{"compound": "ZnAlAsS", "space_group": "R3m", "system": "temperature: 900, carriers: electrons, doping: 19", "method": "DFT (r2SCAN)", "AMSET n-type PF_best/PF_worst at 900 K and the optimal doping for the best axis": 1.2, "ZT at optimal n-type doping (T = 900 K, assumed κ_L)": 0.42, "deformation potential Ξ of the conduction band [eV]": 4.0, "electronic contribution to the dielectric constant as entered in AMSET": 6.8, "static dielectric constant ε_s (AMSET input)": 9.8, "effective PO phonon energy ħω_PO [meV]": 39}
{"compound": "scheelite O4SrW", "system": "temperature: 900, carriers: electrons, doping: 19", "method": "r2SCAN+U", "AMSET n-type PF_best/PF_worst at 900 K and the optimal doping for the best axis": 3.0, "ZT at optimal n-type doping (T = 900 K, assumed κ_L)": 0.10, "deformation potential Ξ of the conduction band [eV]": 0.9, "electronic contribution to the dielectric constant as entered in AMSET": 3.3, "static dielectric constant ε_s (AMSET input)": 8.7}
{"compound": "O3PbSn", "space_group": "R-3", "system": "temperature: 900, carriers: electrons, doping: 19", "method": "DFT (r2SCAN)", "AMSET n-type PF_best/PF_worst at 900 K and the optimal doping for the best axis": 1.1, "ZT at optimal n-type doping (T = 900 K, assumed κ_L)": 0.50, "deformation potential Ξ of the conduction band [eV]": 2.1, "electronic contribution to the dielectric constant as entered in AMSET": 4.5}
{"compound": "AlBiO6Te", "space_group": "P312", "system": "temperature: 900, carriers: electrons, doping: 19", "method": "DFT (r2SCAN)", "AMSET n-type PF_best/PF_worst at 900 K and the optimal doping for the best axis": 1.6, "ZT at optimal n-type doping (T = 900 K, assumed κ_L)": 0.18, "deformation potential Ξ of the conduction band [eV]": 6.1, "electronic contribution to the dielectric constant as entered in AMSET": 4.4, "static dielectric constant ε_s (AMSET input)": 22.5, "effective PO phonon energy ħω_PO [meV]": 53}
{"compound": "AuCsSe2Zn", "space_group": "Cmme", "system": "temperature: 900, carriers: electrons, doping: 19", "method": "DFT (r2SCAN)", "AMSET n-type PF_best/PF_worst at 900 K and the optimal doping for the best axis": 2.5, "ZT at optimal n-type doping (T = 900 K, assumed κ_L)": 0.62, "deformation potential Ξ of the conduction band [eV]": 2.6, "electronic contribution to the dielectric constant as entered in AMSET": 5.3, "static dielectric constant ε_s (AMSET input)": 9.6, "effective PO phonon energy ħω_PO [meV]": 12}
{"compound": "LaCoN3", "space_group": "C2/m", "system": "temperature: 900, carriers: electrons, doping: 19", "method": "DFT (r2SCAN)", "AMSET n-type PF_best/PF_worst at 900 K and the optimal doping for the best axis": 1.9, "ZT at optimal n-type doping (T = 900 K, assumed κ_L)": 0.58, "deformation potential Ξ of the conduction band [eV]": 1.2, "electronic contribution to the dielectric constant as entered in AMSET": 11.1, "static dielectric constant ε_s (AMSET input)": 21.0, "effective PO phonon energy ħω_PO [meV]": 33}
{"compound": "AgLa3S7Sn", "space_group": "P6_3", "system": "temperature: 900, carriers: electrons, doping: 19", "method": "DFT (r2SCAN)", "AMSET n-type PF_best/PF_worst at 900 K and the optimal doping for the best axis": 5.3, "ZT at optimal n-type doping (T = 900 K, assumed κ_L)": 0.28, "deformation potential Ξ of the conduction band [eV]": 1.8, "electronic contribution to the dielectric constant as entered in AMSET": 6.9}
{"compound": "GaS6Y3", "space_group": "Cmc2_1", "system": "temperature: 900, carriers: electrons, doping: 19", "method": "DFT (r2SCAN)", "AMSET n-type PF_best/PF_worst at 900 K and the optimal doping for the best axis": 2.8, "ZT at optimal n-type doping (T = 900 K, assumed κ_L)": 0.49, "deformation potential Ξ of the conduction band [eV]": 2.1, "electronic contribution to the dielectric constant as entered in AMSET": 6.0}